When Pt₄ZnAl₃(100) (space group I4/mmm) (10.0 Å film) is calculated with r2SCAN, the work function is 5.00 eV. We ran LDA on Ni₃Ge(100) (space group Pmmn) (8.1 Å film) and found that its work function is 5.08 eV. When SnAu(110) (space group Pm3̄m) (12.3 Å film) is calculated with PBEsol, the work function is 4.36 eV. When WRh₅(101̄0) (space group P6̄2m) (16.3 Å film) is calculated with r²SCAN+D3(BJ)-ATM+SOC, the work function is 4.44 eV. We ran r2SCAN on V₅Ge(100) (space group Cmmm) (8.2 Å film) and found that its work function is 4.86 eV. We ran vdW-DF-cx on the (10-10) surface of Pd6Sn2Si (space group P-62m) (6.0 Å film) and found that its work function is 4.49 eV. We ran LDA on a (101) film of Fe₂Co₂Pd (about 11 Å thick (on the ordered crystal's own axes), with Mn for the outermost Co) and found that its work function is 3.91 eV. When a (101) film of Sr₆Sb₃O₂ (about 15 Å thick (on the ordered crystal's own axes), with N for the outermost O) is calculated with HSE06, the work function is 3.54 eV. We ran SOGGA on the (11-20) surface of RuPt2Au (space group R-3m) (8.3 Å film) and found that its work function is 5.08 eV. We ran HSE06 on CaZn₄Al₂(101) (space group I4/mmm) (12.3 Å film) and found that its work function is 4.36 eV. We ran HSE06 on LaAg₃In₂(101̄0) (space group P6₃/mmc) (4.1 Å film) and found that its work function is 3.75 eV. When TiPo(101̄0) (space group P6₃/mmc) (9.7 Å film) is calculated with r2SCAN, the work function is 3.88 eV.